Calculated properties

When Sc3Te4 [Pbam] is calculated with DFT-HSE06, the D(E) averaged from about 0.4 eV below to about 0.4 eV above E_F is 0.274 states/eV per atom. When a neutral Cr monovacancy in Zr3Cr2N5 [C2/m] (30-atom supercell, elemental reference states) is calculated with DFT-r2SCAN, the defect formation enthalpy ΔH_f is 0.18 eV. When SrCaAg4Ge2S8 [P222] is calculated with DFT-HSE06, the mean Ca–neighbor distance (8 nearest neighbors) is 3.158 Å. We ran DFT (LDA) on Ba2Pb2Hf3ZrO12 [P-4m2] (remark: doubtful: it includes the strain energy of another functional's geometry) and found that its alloy formation enthalpy from the Fm-3m parent compounds BaPbHf2O6 and BaPbZr2O6 is 0.047 meV per atom. When a substitutional In impurity at the Ir site in Fe7Ir [P4/mmm] (1/4 substitution) is calculated with DFT-r2SCAN, the D(E) averaged from about 0.4 eV below to about 0.4 eV above E_F is 0.616 states/eV per atom, the degree of spin polarisation around E_F is -44.00 %, the M_tot per cell is 77.54 μB and the largest local magnetic moment (spin contribution) is 2.917 μB. We ran DFT-r2SCAN on ZrMnGe2 [P4/nmm] and found that its largest local magnetic moment (spin contribution) is 2.771 μB. When InAl5 [P4/mmm] is calculated with HSE03, the calculated VBM–CBM gap is 0.00 eV. We ran DFT-r2SCAN on a substitutional Ca impurity at the Ba site in Ba2Sr2Zn [I4/mmm] (Ca doping level: 10%) and found that its lattice constant a is 4.152 Å, its lattice parameter c is 27.76 Å, its average distance from the dopant site to its 13 nearest neighbors is 3.964 Å and its ΔV_atom/V_atom is -2.099 %.